TiN (100), bare, reaction WCl5 → WCl4* + Cl* at a full inhibitor layer of bis(dimethylamino)dimethylsilane (bound by SiMe2(NMe2)2 → SiC4H12N* + C2H6N*; 1.1 per nm²), less one molecule per cell,, simulation cell cross-section 1.78 nm²; r²SCAN+rVV10 (remark: its electronic state is in doubt); net Bader charge of the reacting Ti atom at the TS 1.91 e; net Bader charge of the reacting W atom at the TS 1.45 e; net Bader charge of the reacting Cl atom at the TS -0.69 e